First-principles data

Task: estimate the ωB97X-D3(BJ) result for the prereaction complex for the ligand exchange Ta(CH3)3Cl2(g) + Zn(C2H5)2(g) → Ta(C2H5)(CH3)3Cl(g) + Zn(C2H5)Cl(g) (S = 0).
Answer: Ta–Cl distance (bond broken in the reaction) 2.32 Å, MBO of the Ta–Cl bond that breaks in the reaction 1.16, Zn–C distance (bond broken in the reaction) 1.96 Å, MBO of the Zn–C bond that breaks in the reaction 0.98, Ta-C internuclear distance for the bond formed in going from reactants to products 4.17 Å and Ta–C Mayer BO (bond made in the reaction) 0.00

Q: What does ωB97X-D3(BJ) give for the gas-phase ligand exchange Ta(CH3)2Cl3 + Al(CH3)3 → Ta(CH3)3Cl2 + Al(CH3)2Cl?
A: The distance between the Ta and Cl atoms of the reacting bond in the first reactant is 2.28 Å, the Ta–Cl Mayer bond order in the first reactant (reacting bond) is 1.16, the Ta Hirshfeld charge (first reactant) is 0.65 e, the second reactant's reacting Al–C bond length is 1.96 Å, the MBO of the reacting Al–C bond in reactant 2 is 1.05 and the Al Hirshfeld charge (reactant 2) is 0.59 e.

Task: estimate the ωB97X-D3(BJ) result for a ligand-exchange intermediate for Ta(CH3)2Cl3(g) + Al(CH3)3(g) → Ta(CH3)3Cl2(g) + Al(CH3)2Cl(g) (2S+1 = 1, both reactant-side and product-side bonds present).
Answer: Ta–Cl distance (bond broken in the reaction) 2.66 Å, MBO of the Ta–Cl bond that breaks in the reaction 0.45, Al–C distance (bond broken in the reaction) 2.15 Å, MBO of the Al–C bond that breaks in the reaction 0.50, Ta-C internuclear distance for the bond formed in going from reactants to products 2.37 Å and Ta–C Mayer BO (bond made in the reaction) 0.69